DFT results

[rVV10] ErSeI (space group Pmmn), +0.5% biaxial strain in the (001) plane (remark: not the ground state): maximum distance from I to its first-shell neighbors = 3.053 Å, strain along the (001) plane normal = -0.872 %
[vdW-DF2] CeTeF (space group P4/nmm): DOS near E_F (about ±0.2 eV) = 1.854 states/eV per atom, spin polarization around the Fermi energy = 100 %, max. atomic spin moment m_s = 1.005 μ_B
[PET-OMat-S (machine-learned potential)] orthorhombic Al6Mn, -1.6% uniaxial strain along [010]: strain energy = 1.867 meV/atom, σ (uniaxial, tension positive) = -2.417 GPa
[HSE06+D3(BJ)] C2H6Cl5TaS (space group Cmc21) (remark: doubtful: it includes the strain energy of another functional's geometry): formation energy = -0.8 eV per atom